{"formula": "HfZrO4", "sg": "Pc", "case": "Al_Zr defect, total magnetization (μB): 2 for q = +1, 1 for q = 0", "xc": "DFT-r2SCAN", "remark": "the same atoms are lower as another defect; one charge would lose its carrier to a band; such energies were too low in their lab check", "classical (Franck-Condon) emission energy for radiative electron capture at charge +1 [eV]": 3.60}
{"formula": "monoclinic HfO2", "sg": "P2_1/c", "case": "N_O-N_O associate, 4-fold Hf-coordinated O site (mean distance 2.20 Å) and 4-fold Hf-coordinated O site (mean distance 2.20 Å), total magnetic moment 0 μB for q = 0 and 1 μB for q = -1, metastable configuration for q = 0", "xc": "DD-r2SCAN", "remark": "one charge is never the lowest (negative U); a lower electronic state was found; the host also self-traps holes; such values missed their lab check", "vertical photoluminescence energy for hole capture at charge -1 [eV]": 0.71, "vertical excitation energy from the VBM to the defect level, initial charge state 0 [eV]": 6.35}
{"formula": "alpha-Al2O3", "sg": "R-3c", "case": "interstitial Pt, net spin 0 μB at charge +4 and 1 μB at charge +3", "xc": "DFT-HSE06", "remark": "the same atoms are lower as another defect; an unsure charge correction; such energies were too low in their lab check", "classical (Franck-Condon) emission energy for radiative electron capture at charge +4 [eV]": 4.13, "E_abs for electron photoemission to the conduction band from q = +3 (vertical) [eV]": 7.67, "vertical photoluminescence energy for hole capture at charge +3 [eV]": 0.44, "vertical excitation energy from the VBM to the defect level, initial charge state +4 [eV]": 3.98}
{"formula": "4H-SiC", "sg": "P63mc", "case": "C on Si's site next to interstitial F, on the hexagonal site of Si, net spin 0 μB at charge +1 and 1 μB at charge 0", "xc": "DD-r2SCAN", "remark": "one charge is never the lowest (negative U); such values missed their lab check", "classical (Franck-Condon) emission energy for radiative electron capture at charge +1 [eV]": 0.90, "E_abs for electron photoemission to the conduction band from q = 0 (vertical) [eV]": 2.18, "vertical photoluminescence energy for hole capture at charge 0 [eV]": 1.32, "vertical excitation energy from the VBM to the defect level, initial charge state +1 [eV]": 2.60}
{"formula": "Si-I", "case": "As_Si-Te_Si associate, total magnetization (μB): 1 for q = +2, 0 for q = +1", "xc": "DD-r2SCAN", "remark": "it has rearranged away from the named sites; the pair isn't bound at some charges; such values missed their lab check", "classical (Franck-Condon) emission energy for radiative electron capture at charge +2 [eV]": 0.79, "vertical excitation energy from the VBM to the defect level, initial charge state +2 [eV]": 0.36}